a 3-atom Re cluster on β-Si3N4(10-10) with 4.5 NH2 and 4.5 NH per nm², lowest form found, unreacted with the surface by rev-vdW-DF2 (remark: the same calculation in r2SCAN+rVV10 missed its lab check; may include a change of the surface itself; rests on an intact structure that is metastable against reacting with the surface) => binding energy per atom against isolated adatoms (positive if bound) 3.22 eV, energy to detach one atom as an isolated adatom 4.67 eV, energy per atom relative to the bulk metal 4.28 eV, binding energy per atom against free atoms (positive if bound) 3.80 eV
oxygen at an interstitial site near the junction of orthorhombic-phase Hf₀.₅Zr₀.₅O₂(100) and amorphous SiO₂, depth of 1.0 Å in amorphous SiO₂ from interface 2, 1 O neighbor(s) in charge state +2, 1 Hf and 1 Si neighbor(s) in charge state -2 by hybrid DFT (HSE06) (remark: one site in one model; the defect moves or rebonds away from this site; its depth differs with its charge) => net spin moment (charge state -1) 1 μB, length of the O atom's shortest bond, to Si (charge state -1) 1.569 Å, intrinsic atomic orbital (IAO) charge of the O atom (charge state -1) -0.87 e, largest Hirshfeld spin of one atom, on O (charge state -1) 0.50 μB
dissociation of adsorbed MoO₂Br₂ into adsorbed MoO₂Br and Br on I-covered, Si-terminated tetragonal MoSi₂(112) (5.6 I nm⁻²), surface cell area 1.24 nm² by rev-vdW-DF2 (remark: the surface itself rearranges; the layer rearranges into a higher form than its reference, and a lower one may exist; the search may have missed a lower arrangement of the layer) => Mo-Br distance in the transition state (breaking bond) 3.36 Å, magnitude of the transition state's imaginary frequency (rigid slab) 41 cm-1, net Bader charge on the adsorbate in the transition state -2.51 e, zero-point correction to the forward barrier -0.01 eV
otherwise bare InN(112̄0), reaction H* + H* → H2(g) (recombinative desorption) at two bonded surface atoms (In-H and N-H), 1.40 nm² surface cell by RPBE//r2SCAN+rVV10 (remark: r2SCAN+rVV10 missed its lab check on barriers) => activation barrier 2.00 eV, reverse barrier (from the adsorbed products) 0.89 eV
4H-carborundum in P6₃mc, substitutional cadmium impurity at the carbon site (Cd_C), 4H crystal, h site of the C sublattice, uncharged defects, spin 2S = 2, n_def = 1×10²⁰ cm⁻³, mean over all directions by PBEsol (partly with r2SCAN force constants) + T-matrix and Boltzmann transport (remark: the same calculation in r2SCAN missed its lab check; leaves out scattering by the defect's spin or reorientation; from a small supercell, whose images affect the defect strongly) => lattice thermal conductivity at 300 K (free paths limited by boundaries to 20 nm) 22.1 W/(m K), lattice thermal conductivity at 300 K (free paths limited by boundaries to 100 nm) 42.9 W/(m K), lattice thermal conductivity at 300 K (free paths limited by boundaries to 1000 nm) 65.7 W/(m K)
OsSi in Pm-3m, free-standing 3.09 nm thick (100) film, 21 atomic layers, both faces Si-terminated, 300 K, current along [010] by PBEsol on rescaled r2SCAN geometries (remark: not checked against measurements; functionals differ widely on its moments) => ballistic conductance per width 21.2 G₀/nm, ballistic conductance per cross-sectional area 0.533 ×10¹⁵ S/m², ratio to the bulk's ballistic conductance per area 1.20, ratio to the bulk's conductivity (at the same constant relaxation time) 0.721
In-Ga-O in the amorphous phase (In:Ga at. ratio 1:5), O atom (bonded to 3 Ga; 2.94 Å from the defect) at interstitial H (charge -1; as H on metal; nearest metals Ga at 1.9 Å, In at 1.9 Å, Ga at 3.0 Å, Ga at 3.2 Å and Ga at 3.5 Å) by HSE06 on r2SCAN geometries (remark: such values missed their lab check; a learned potential made the glass; usually not the lowest form at this charge) => quadrupole coupling C_Q of ¹⁷O 7.01 MHz
lone titanium adatom on bare cubic-phase TaN(100) with a distorted structure, unreacted adsorbed state by RPBE (remark: the same calculation in r2SCAN+rVV10 missed its lab check; the intact adatom is only metastable; a soft, vacancy-free slab, unlike the real crystal) => binding energy against the free atom (positive if bound) 3.58 eV
β-Ga2O3 in C2/m, Mn on Ga's site, charge -1, spin 5/2, on the Ga site with 6 O at a mean 2.00 Å, about Cs symmetry, nucleus: Mn with 6 O at 2.06 to 2.25 Å, part of the defect and with the most spin by hybrid DFT (HSE06) (remark: transition-metal guests' couplings missed their lab check; the orbital term is left out, and may be large) => principal ⁵⁵Mn hyperfine value (smallest in size) -156 MHz, principal ⁵⁵Mn hyperfine value (middle in size) -157 MHz, principal ⁵⁵Mn hyperfine value (largest in size) -160 MHz, core-polarization part of the isotropic ⁵⁵Mn hyperfine coupling -237 MHz
the reaction Ru(C6H6)(chd)* → Ru(cyclo[CH2CHCHCHCHCH])(C6H6)* + H* on Al-terminated RuAl(100) precovered with 22.3 Ru per nm², 1.61 nm² cell, chd: 1,3-cyclohexadiene by rev-vdW-DF2 (remark: this method missed its lab check on clean surfaces' barriers; the surface itself rearranges; an adsorbate's ring lies on the surface, and has nearly left its metal; it may split as it lands; the barrier may be far too high, as the path may not begin at the reactant's lowest pose; the saddle has no imaginary mode on a rigid slab; the program warned about an electronic state; the search may have missed a lower arrangement of the layer; DFT didn't follow the whole path) => activation barrier from the adsorbed reactant 1.44 eV
oxygen-doped 2H-MoTe₂ (P63/mmc) at a doping level of 5.4×10²⁰ atoms/cm³ (2.08% Te-site substitution), bulk layered material, neutral dopants in a periodic supercell, r2SCAN+rVV10 lattice constants of the pristine host by r2SCAN+rVV10 (remark: not checked against measurements) => mean linear lattice strain if the cell were freed -0.233 %, lattice strain along c if the cell were freed 0.349 %, lattice strain perpendicular to c if the cell were freed -0.524 %, linear lattice strain per dopant density -4.31 Å³, calculated change in the band gap from the dopants' lattice strain alone 0.032 eV
protonolysis reaction MoI₄(g) + CH₃OH(g) → Mo(CH₃O)I₃(g) + HI(g) by transition-state theory with Eckart tunneling on PBE0-D3(BJ)//ωB97X-D3(BJ) (remark: the same calculation in ωB97M-V missed its lab check on rates) => log10 of the rate constant in cm³ molecule⁻¹ s⁻¹ (100 °C, high-pressure limit) -18.0, log10 of the rate constant in cm³ molecule⁻¹ s⁻¹ (200 °C, high-pressure limit) -17.1, log10 of the rate constant in cm³ molecule⁻¹ s⁻¹ (300 °C, high-pressure limit) -16.5, log10 of the rate constant in cm³ molecule⁻¹ s⁻¹ (400 °C, high-pressure limit) -16.0
heterobilayer of HfSSe atop ZrS₂ obtained from AbC CbA stacking by shifting the upper layer 1/6 of the cell's long diagonal, S-Hf-Se from the bottom, stacking written bottom to top (capitals = anions), both layers on one strained lattice, AbC AcB at 1/3 by r2SCAN+rVV10 (remark: not checked against measurements) => energy relative to AbC AcB stacking 38.09 meV per unit cell, interlayer spacing between the facing atomic planes 3.358 Å, electrostatic potential step (vacuum above minus below) -14.7 mV
BN in F-43m, Cu on B's site, charge -1, spin 1/2, about Cs symmetry, nucleus: N with 3 B at 1.49 to 1.51 Å and 1 Cu at 1.81 Å, 1.81 Å from the atom with the most spin, mean of 2 alike by hybrid DFT (HSE06) => isotropic ¹⁴N hyperfine coupling a 6.16 MHz, axial ¹⁴N hyperfine coupling b (A∥ = a + 2b) 4.82 MHz, quadrupole coupling eQVzz/h of ¹⁴N -1.83 MHz, field-gradient asymmetry η 0.06, net spin on the atom (in its Voronoi cell) 0.072 electrons, net s spin on the atom (in its PAW sphere) 0.003 electrons
CH₂CH(ads) → CH₂C(ads) + H(ads) on HfSi(210) (Si termination, b < c < a setting) by harmonic transition-state theory on r2SCAN+rVV10//rev-vdW-DF2 (remark: the same calculation in rev-vdW-DF2 missed its lab check on barriers) => log10 of the forward rate constant in s⁻¹ (200 °C) 4.4, log10 of the forward rate constant in s⁻¹ (300 °C) 6.0, log10 of the forward rate constant in s⁻¹ (400 °C) 7.1, log10 of the backward rate constant in s⁻¹ (300 °C, per site at unit coverages) 7.3
outward migration of carbon at the Ni/Si-terminated (111) surface of NiSi, axis setting b < a < c, 1.3 C atoms nm⁻², from the most stable site in the 2.15–4.3 Å depth window to that in the 0–2.15 Å window by r2SCAN+rVV10 on rescaled rev-vdW-DF2 geometries (remark: not checked against measurements; not the effective barrier, as the route passes a lower minimum that would trap the atom) => energy of the saddle point relative to the starting site (without zero-point energy) 0.85 eV
columbium (Nb) in Im3̄m, freestanding 0.7-nm-thick (110)-oriented thin film, 3 atomic planes, ordered array of 6.4 H adatoms per nm² on the upper surface, at 300 K, current flow in the [001] direction by DFT (r2SCAN) (remark: not checked against measurements) => ballistic conductance per width (Fermi level shifted by -0.2 eV) 13.1 G₀/nm, ballistic conductance per width (Fermi level shifted by -0.1 eV) 13.2 G₀/nm, ballistic conductance per width (Fermi level shifted by +0.1 eV) 12.1 G₀/nm, ballistic conductance per width (Fermi level shifted by +0.2 eV) 12.0 G₀/nm
an intermediate of the gas-phase ligand exchange PtH3F3 + SiH4 → PtH4F2 + SiH3F, triplet, whose only reacting bonds are the old Pt-F and the new Si-F by ωB97X-D3(BJ) => total Hirshfeld charge on the first reactant's atoms -0.22 e, net spin population on the first reactant's atoms 1.02
elementary step *H₂O₂ → 2 *OH on Ir(111) in the presence of 7.8 preadsorbed CO species per nm², surface cell area 1.03 nm² by harmonic transition-state theory on rev-vdW-DF2 (remark: this method missed its lab check on clean surfaces' barriers; the layer rearranges into a higher form than its reference, and a lower one may exist; any barrier to entering the layer is left out) => log10 of the reaction probability per collision from the gas (300 °C, if the layer doesn't block it) -1.1
Co(CH₃NC(CH₃)NCH₂)(Me-amd)* → Co(Me-amd)* + CH₃NC(CH₃)NCH₂* on the Co/Si-terminated CoSi₂(110) surface, Me-amd: N,N'-dimethylacetamidinate by rev-vdW-DF2 => Co-N distance in the transition state (breaking bond) 2.33 Å, magnitude of the transition state's imaginary frequency (rigid slab) 37 cm-1, net Bader charge on the adsorbate in the transition state -1.27 e, zero-point correction to the forward barrier -0.06 eV
hafnium dioxide (HfO₂) in Pca2₁, aluminum interstitial defect (Alᵢ) by DD-RSH-CAM (remark: a lower state may be missing; this method missed its lab check) => transition level above valence band (-1/-3) 6.20 eV, transition level below conduction band (-1/-3) 0.92 eV
NH₂-terminated α-cristobalite SiO₂(101) at 4.9 NH₂ nm⁻², etch step (*O)2SiF2 + HF(g) + HF(g) → (*O)SiF3 + *OH + HF(g) (HF breaking the Si-O back bond, with a second HF as the proton's relay; once the site has reacted with 1 HF), 1.63 nm² surface cell by RPBE//r2SCAN+rVV10 (remark: not checked against measurements; the surface is metastable, as it has a lower form) => co-adsorption energy of both molecules before reaction (negative if bound) -0.66 eV, reaction energy (from the separated reactants to the separated products) 0.16 eV, reaction energy (from the separated reactants to the separated products, at the best site found) -0.26 eV, reaction energy (from the separated reactants to the adsorbed products, before desorption) 0.06 eV
the gas-phase dissociation Fe(CO)4(PF3)⁺ → Fe(CO)3(PF3)⁺ + CO by ωB97M-V//ωB97X-D3(BJ) (remark: not checked against measurements; far from the other functionals; the double hybrid and the other functionals disagree; a ground state's spin is unsure) => dissociation energy at 0 K 1.11 eV
a Si dangling bond (backed by one Ge, one O and one Si) near the interface of SiO2 on Si0.5Ge0.5(001) strained to Si, 0.7 Å into the Si0.5Ge0.5 from interface 2, total charge 0, reaction: Si-H + H′2 → Si-H′ + HH′ by DFT (r2SCAN) (remark: one path at one site in one model; the reactants have a lower arrangement; the same calculation in HSE06 missed its lab check) => energy of the initial state relative to the neutral passivated site alone and H2 in the gas 0.66 eV
carbon (C) in P6₃/mmc, graphitic lattice, [1̄21̄0] shear loading on (101̄0), otherwise stress-free by r2SCAN+rVV10 (remark: past the first instability in r2SCAN+rVV10) => gap between the layers (at 21% shear strain) 3.299 Å, gap between the layers (at 24.5% shear strain) 3.277 Å, gap between the layers (at 25.4% shear strain) 3.280 Å, gap between the layers (at 26.2% shear strain) 3.262 Å, gap between the layers (at 28% shear strain) 3.250 Å, gap between the layers (at 31.5% shear strain) 3.193 Å
an O vacancy in amorphous In-Ga-Zn oxide (In:Ga:Zn = 2:1:1), mean over sites by HSE06 + transition-state theory with r2SCAN prefactors (remark: a learned potential made the glass; not checked against measurements; leaves out hops that are too fast for the theory, which lowers the mean) => log10 of the lowest-barrier hop's rate per second (charge +2, the vacancy moves, at 250 °C) 6.8, log10 of the lowest-barrier hop's rate per second (charge +2, the vacancy moves, at 400 °C) 8.2
Ga-Zn-O in the amorphous phase (Ga:Zn at. ratio 2:1), Zn atom (neighbours O at 2.07, 2.08, 2.08 and 2.20 Å; H at 1.83 Å; nearest metal Zn at 3.10 Å; 1.72 Å from the defect) at an O vacancy holding one H (charge 0; as H on metal; the missing O was bonded to 2 Ga and 1 Zn; nearest metals Zn at 1.7 Å, Ga at 2.1 Å, Ga at 2.5 Å, Ga at 3.0 Å and Ga at 3.2 Å) by HSE06 on r2SCAN geometries (remark: not checked against measurements; a learned potential made the glass; it may ionize in a larger cell; the isotropic part lacks core polarization; this form is never the stable one in HSE06) => isotropic ⁶⁷Zn hyperfine coupling 96.0 MHz, principal ⁶⁷Zn hyperfine value (smallest in size) 93.0 MHz, principal ⁶⁷Zn hyperfine value (middle in size) 93.0 MHz, principal ⁶⁷Zn hyperfine value (largest in size) 101 MHz
hafnium(IV) silicate (HfSiO₄) in I4₁/amd, fluorine–yttrium complex (F_O–Y_Hf), charge -1, spin 1/2, about Cs symmetry, nucleus: Si with 3 O at 1.63 to 1.64 Å and 1 F at 1.95 Å, with the most spin by hybrid DFT (HSE06) (remark: this charge is never the stable one; the isotropic part lacks core polarization) => principal ²⁹Si hyperfine value (smallest in size) -587 MHz, principal ²⁹Si hyperfine value (middle in size) -589 MHz, principal ²⁹Si hyperfine value (largest in size) -707 MHz
gas-phase reaction Ti(hmds)(OMe)3 → Ti(OMe)3 + hmds, hmds: bis(trimethylsilyl)amido by a collision-limit estimate on ωB97M(2)//PBE0-D3(BJ) (remark: not checked against measurements) => log10 of an upper bound on the high-pressure rate constant in s⁻¹ (200 °C) -20.1, log10 of an upper bound on the high-pressure rate constant in s⁻¹ (300 °C) -12.8, log10 of an upper bound on the high-pressure rate constant in s⁻¹ (400 °C) -7.6
α-aluminium oxide, yttrium–yttrium complex (Y_Al–Y_Al), charge -1, spin 1/2, about C1 symmetry, nucleus: Y with 7 O at 2.09 to 3.02 Å, part of the defect, 3.25 Å from the atom with the most spin by DD-PBE0 on HSE06 geometries (remark: hardly checked against measurements for such a metal; the orbital term is left out, and may be large; the isotropic part lacks core polarization) => isotropic ⁸⁹Y hyperfine coupling a -25.6 MHz, axial ⁸⁹Y hyperfine coupling b (A∥ = a + 2b) -3.29 MHz
initially bare tetragonal SrTiO3(001), SrO-ended, after replacing 7.4 O per nm² by S, 1.21 nm² surface cell by r2SCAN+rVV10 (remark: a rebuilt layer, which a real surface needn't reach) => highest occupied level of the slab's upper half (relative to vacuum) -5.23 eV, lowest unoccupied level of the slab's upper half (relative to vacuum) -3.92 eV
S diffusion toward the bulk at the Si-terminated Mo₃Si(110) surface, 1.5 S/nm², most stable site at depth ≤ 2.15 Å → most stable site at 2.15–4.3 Å depth by rev-vdW-DF2 (remark: not checked against measurements; a host atom moved far off its site; metastable, as a structure with a displaced host atom lies lower) => overall barrier (without zero-point energy) 2.55 eV, zero-point correction to the barrier 0 eV, rate prefactor (300 °C) 3.2e+12 s⁻¹